First-principles data

## anatase cell of 8 TiO<sub>2</sub> units in which erbium replaces 2 of the titanium atoms and 1 oxygen atom is missing, relaxed to zero stress, lowest-energy configuration sampled
LDA results
remark: the same calculation in r2SCAN+rVV10 missed its lab check; the anatase cell is probably only metastable; the anatase cell is partly reconstructed; these methods wrongly put other TiO2 phases below rutile
ΔE vs. rutile: -74.7 meV per formula unit

## aqueous etch step in which F⁻ breaks the Ge-O bond of GeH<sub>3</sub>-OH, with 3 extra explicit water molecules and 1 M etchant, via an associative route
ωB97M-V/C-PCM//B3LYP-D4 results
remark: this method missed its lab check
Gibbs free energy of the reactant complex relative to the separated reactants at 25 °C: 26.1 kJ mol⁻¹
G<sub>rel</sub> of the intermediate (adduct, 25 °C, separated reactants as reference): 33.6 kJ mol⁻¹
Gibbs free energy change from the separated reactants to the product complex at 25 °C: 33.9 kJ mol⁻¹

## SiHOH/RuSi(110) (CsCl-type, Ru/Si-terminated)
rev-vdW-DF2 results
shortest interfacial Si–Ru bond, adsorbate Si to surface Ru: 2.26 Å
nearest-neighbor distance from adsorbate Si to surface Si: 2.73 Å
shortest interfacial H–Ru bond, adsorbate H to surface Ru: 1.69 Å
internal O-H bond length of the adsorbate: 0.97 Å
internal O-Si bond length of the adsorbate: 1.64 Å
internal Si-H bond length of the adsorbate: 1.83 Å

## titanium monoaluminide [P4/mmm, No. 123], freestanding 0.6-nm-diameter nanowire oriented along the [110] direction, indices of the four-atom cell, 5 atoms per repeat, as Al3Ti2
r2SCAN results
remark: magnetic here, unlike the bulk, perhaps spuriously; another spin state competes
maximum atomic magnetic moment: 1.23 μ_B
minimum atomic magnetic moment m<sub>min</sub> (negative when opposite to the largest moment): -0.02 μ_B
sum of local magnetic moments per 5-atom cell: 2.22 μ_B

## monoclinic (P21/c) ZrO2 with Sr on 6.25% of the cation sites and compensating vacancies on 3.12% of the O sites, with the dopants filling adjacent cation planes in turn, normal to the polar phase's c axis, stress-free, Zr30Sr2O62 cell
r2SCAN+rVV10 results
remark: not checked against measurements
energy difference from the polar Pca2_1 phase, E − E(Pca2_1): -22.3 meV per formula unit

## reaction IrF6(g) + 3/2 SiHCl3(g) + 3/2 H2(g) → Ir(s) + 3/2 SiF4(g) + 9/2 HCl(g)
rev-vdW-DF2 results
remark: this method missed its lab check, putting depositions too far uphill
electronic energy of reaction: -10.09 eV
reaction free energy at 200 °C with each gas at 1 bar: -11.38 eV
reaction free energy at 300 °C with each gas at 1 bar: -11.65 eV
reaction free energy at 400 °C with each gas at 1 bar: -11.91 eV

## KNb<sub>4</sub>O<sub>6</sub> [P4/mmm, No. 123], cell and coordinates from the r²SCAN meta-GGA
HSE06 + Boltzmann transport with a constant relaxation time results
remark: the same calculation in r2SCAN missed its lab check on Hall coefficients for a constant mean free path
ordinary R<sub>H</sub> (B ∥ a, B → 0, 295 K): 0.742 ×10⁻¹⁰ m³/C
low-field ordinary Hall coefficient R<sub>H</sub> at 295 K for B ∥ c: 5.67 ×10⁻¹⁰ m³/C
low-field ordinary Hall constant at 295 K, averaged over field directions (positive if hole-like): 2.39 ×10⁻¹⁰ m³/C

## amorphous HfO<sub>2</sub> with 6.7×10¹⁴ OH/cm², FC6H4NH2 adsorbed, 1.19 nm² periodic slab, gas held at 10 Pa
transition-state theory on rev-vdW-DF2//r2SCAN+rVV10 results
remark: not checked against measurements; one patch of a glass that a learned potential made
log10 of the equilibrium site occupancy (fraction of sites) by the intact molecule at 250 °C, neglecting reactions: -3.8

## gas-phase reaction W(OtBu)6 + NH3 → W(NH2)(OtBu)5 + tBuOH
PBE0-D3(BJ) results
remark: not checked against measurements
enthalpy change of the reaction at 298 K: 42.1 kJ mol⁻¹
reaction entropy change at 298 K, 1 bar: 45 J/(mol K)

## bare TiN (100) substrate, surface Ti atom (bonded to 5 N, and to S of the adsorbate; 0.1 Å below the adsorbate-free surface's top heavy atom) beside intact adsorbed PhSH, adsorbed at a surface density of 0.86 × 10¹⁴ per cm²
r2SCAN ΔSCF on r2SCAN+rVV10 geometries results
remark: its lab check passed, but had no case like this
Ti 2p3/2 core-level shift with respect to the substrate line: 0.07 eV
Ti 2p3/2 initial-state shift vs. the substrate line: 0.13 eV
final-state term of ΔE<sub>B</sub>(Ti 2p3/2) relative to the substrate peak: -0.06 eV

## amorphous SiO<sub>2</sub> with 4.1×10¹⁴ OH/cm², reaction O-[C3H9Si]* + Ir(acac)3 → O-Ir(acac)2* + [C3H9Si]acac (Ir(acac)3 = tris(acetylacetonato)iridium) at a full inhibitor layer of (dimethylamino)trimethylsilane (bound by SiMe3(NMe2) + H* → SiC3H9* + C2H7N; 2.8 per nm²), 1.45 nm² periodic slab, gas held at 10 Pa
transition-state theory on HSE06-D3(BJ)//r2SCAN+rVV10 results
remark: not checked against measurements; crowded by its periodic images; from a constrained structure, not a true saddle; one patch of a glass that a learned potential made; the final products' energy is unknown; the slab has a lower form; with estimated vibrations
lg(r<sub>net</sub> / s⁻¹) per site, competing pathways excluded, T = 150 °C: -58.8
lg(r<sub>net</sub> / s⁻¹) per site, competing pathways excluded, T = 250 °C: -48.4
lg(r<sub>net</sub> / s⁻¹) per site, competing pathways excluded, T = 350 °C: -41.4

## clean Mo(110), bis(cyclopentadienyl)dihydridomolybdenum adsorbed on a full inhibitor layer of acetic acid (bound by AcOH → C2H3O* + O* + ½ H2; 3.9 per nm²), less one molecule per cell,, surface cell area 1.54 nm²
transition-state theory on optB88-vdW//r2SCAN+rVV10 results
remark: not checked against measurements; with estimated vibrations
Arrhenius activation energy of molecular desorption at 250 °C: 1.41 eV
base-10 logarithm of the rate constant for desorption of the intact molecule in s⁻¹ at 150 °C: 1.7
base-10 logarithm of the rate constant for desorption of the intact molecule in s⁻¹ at 250 °C: 4.9
base-10 logarithm of the rate constant for desorption of the intact molecule in s⁻¹ at 350 °C: 7.1